compound	symmetry	case	functional	remark	result
rhombohedral AlLaO₃	R3̄c	Er_La, 1 in 8	TM	-	net spin moment of the cell 3 μB; largest spin moment on one atom 2.880 μB
hafnium nickel aluminum antimonide (Hf₂Ni₂AlSb)	Fdd2	Sc_Hf, 1 in 8	r2SCAN	-	lattice constant a 8.488 Å; lattice constant b 8.451 Å; lattice constant c 12.01 Å; mean distance from the doped site to its 10 nearest neighbours 2.848 Å; change in volume per atom 0.475 %
AlOCl	-	V_O× in a sheet, 24-atom cell	PBEsol	-	ionization potential 7.79 eV
Sc-Hf-Rh-Zn compound ScHfRhZn	F4̄3m	Ag_Rh, 1 in 8	PBEsol	-	substitution energy 1.48 eV
LiGe₂As₃	Imm2	-	PET-MAD-S 1.6 (machine-learned potential)	-	volume 23.1 Å³ per atom
MgGeP₂	P4̄m2	P_Ge×, 32-atom cell, from the pure elements	optB88-vdW	doubtful: it includes the strain energy of another functional's geometry	formation energy 0.89 eV
In₂Zn₃Ge₃N₈	Pm	V_N× (site 6 of 8), 32-atom cell, from the pure elements	HSE06	doubtful: it includes the strain energy of another functional's geometry	formation energy 1.87 eV
Pt11Al5	P2/m	neutral Pt vacancy (site 1 of 7), 32-atom cell	r2SCAN	-	mean outward shift of the defect site's first shell of neighbours -0.071 Å; largest shift of a host atom 0.191 Å
Zr-Au-Ag compound Zr₂AuAg	P4/mmm	(110) face, 4.3 Å film	HSE06	-	work function 3.63 eV
CaRh2GaGe	I4mm	(100) surface, 8.3 Å film	HSE06	doubtful: it includes the strain energy of another functional's geometry	surface energy 1.54 J/m²
Y₆C₂PS₃(010) slab	C2/m	5.6 Å film	HSE06	doubtful: it includes the strain energy of another functional's geometry	surface energy 1.96 J/m²
Sr₃AsSb(100) slab	Pmmn	9.5 Å film	PET-OMAD-S+D3(BJ) (machine-learned potential)	-	surface energy 1.00 J/m²
In₇PAs₄Sb₂	P1	P_As× (site 3 of 4), 28-atom cell, from the pure elements	MACE-MPA-0 (machine-learned potential)	-	formation energy 0.07 eV
Pt-Au-Zn compound Pt₂AuZn₆	C2/m	-	MACE-MPA-0 (machine-learned potential)	-	shear modulus (Hill average) 34.36 GPa; Young's modulus (Hill average) 93.62 GPa; Poisson's ratio (Hill average) 0.362; longitudinal speed of sound in a polycrystal 3.621 km/s; transverse speed of sound in a polycrystal 1.682 km/s; elastic Debye temperature 229.3 K
Fe-Co compound Fe₁₁Co₅	P4/mmm	V_Co× (site 1 of 3), 32-atom cell	r2SCAN	-	density of states within about 0.4 eV of the Fermi level 0.421 states/eV per atom; spin polarisation near the Fermi level -38.48 %; net spin moment of the cell 75.94 μB; largest spin moment on one atom 2.994 μB
Al₄CdSbAs₃Se	Pm	-	MACE-MPA-0 (machine-learned potential)	-	formation energy -0.43 eV per atom
V-W-Mo compound V₇W₂Mo₂	C2/m	(100) face, 16.2 Å film	PBEsol	-	work function 3.61 eV
WC-type ZrTe	-	vanadium-for-Zr substitution, 1 in 18	r2SCAN	-	spin polarisation near the Fermi level 26.06 %
Sc4PtCu2Ga	R-3m	(10-10) surface, 6.6 Å film	PBEsol	-	work function 3.46 eV
TaMo3C2N2	P-6m2	Cl substituting for C, 1 in 8	MACE-MPA-0 (machine-learned potential)	-	substitution energy 1.47 eV
scandium indium nitride (Sc₆InN₇)	R3̄	Hᵢ×, 28-atom cell	LDA	-	calculated widest gap near the Fermi level 0.653 eV; calculated gap between filled and empty levels 0.000 eV
MoRb₂O₂S₂(001) slab	C2/c	12.7 Å film	HSE06	-	calculated smallest direct gap 3.389 eV
magnesium thallium cobalt fluoride (MgTl₂CoF₆)	Fm3̄m	-	PBEsol+DMFT	-	largest lasting moment of a d shell in the paramagnet 2.929 μB; largest instantaneous moment of a d shell 2.941 μB
Ca-Mn-Al compound CaMn₄Al₈	Immm	V_Al× (14-fold site), 26-atom cell	r2SCAN	-	density of states within about 0.4 eV of the Fermi level 0.569 states/eV per atom; spin polarisation near the Fermi level -35.36 %; net spin moment of the cell 21.1 μB; largest spin moment on one atom 2.893 μB